{"compound": "Ni2Co2SeS7", "space_group": "P1", "method": "r2SCAN+Gutzwiller", "quasiparticle mass renormalisation m*/m_DFT within the Gutzwiller approximation (GA)": 1.19, "RMS local magnetic moment along one axis on the most magnetic site (Gutzwiller approximation) [μ_B]": 1.30}
{"compound": "Ta2NbFe4Al", "space_group": "P4/mmm", "method": "r2SCAN+Gutzwiller", "quasiparticle mass renormalisation m*/m_DFT within the Gutzwiller approximation (GA)": 1.18, "RMS local magnetic moment along one axis on the most magnetic site (Gutzwiller approximation) [μ_B]": 1.68}
{"compound": "CaYFe4Si4", "space_group": "P4/mmm", "system": "bands: pbesol", "method": "PBEsol+Gutzwiller", "quasiparticle mass renormalisation m*/m_DFT within the Gutzwiller approximation (GA)": 1.22, "Sommerfeld coefficient γ per formula unit in the Gutzwiller approximation [mJ/(mol K²)]": 44.5, "RMS local magnetic moment along one axis on the most magnetic site (Gutzwiller approximation) [μ_B]": 1.71}